formula  system  method  distance from the V atom to its nearest neighbour, O (charge -2) [Å]  displacement of the V atom from the lattice site (charge -2) [Å]
hafnon (hafnium(IV) silicate)  substitutional vanadium on the Si site  r2SCAN  1.90  0.00